Simulation summary

Calculations on an O atom (neighbours Ga at 1.88 Å (which has 4 O), Zn at 1.97 Å (4 O), Zn at 2.08 Å (4 O), In at 2.18 Å (6 O)) in amorphous multicomponent oxide with In, Ga and Zn cations in a mole ratio of 4:2:3 (defect-free quenched configuration #5, spectral broadening 1 eV, measured ZnO peak used as the energy calibration standard) with r2SCAN with half a core hole (remark: not checked against measurements; a learned potential made the glass) yield a peak cross-section of the O K-edge absorption (1st of 3 peaks) of 1.01 Mb, a peak cross-section of the O K-edge absorption (2nd of 3 peaks) of 1.20 Mb and a peak cross-section of the O K-edge absorption (3rd of 3 peaks) of 0.59 Mb.
Calculations on substitutional Cr on the Al site in 2H-AlN (charge +2, spin 1/2, about Cs symmetry, nucleus: Al with 4 N at 1.87 to 1.98 Å, 3.12 Å from the atom with the most spin) with DD-PBE0 on HSE06 geometries (remark: the isotropic part lacks core polarization) yield an isotropic ²⁷Al hyperfine coupling a of 4.45 MHz and an axial ²⁷Al hyperfine coupling b (A∥ = a + 2b) of 0.56 MHz.